{"compound": "Cu₂GaAlSe₂S₂", "space_group": "C2", "system": "(1 1 1̄) face, S termination above Ga, from the bulk band edges", "method": "r²SCAN", "valence band maximum below the vacuum level [eV]": 5.43}